formula, space group, case, lab value, functional, remark, "orientationally averaged electronic relative permittivity ε_r,∞", direction-averaged n(0)
ordered Sn₀.₇₅Ge₀.₂₅O₂, No. 115, "+2% biaxial strain in the (110) plane, other dimensions held", -, GGA-PBEsol, doubtful, 4.512, 2.124
barium dioxide (BaO₂), No. 63, -, "BaO2 (I4/mmm): refractive index 1.775 (at 589 nm, middle principal value)", r²SCAN, -, 2.933, 1.712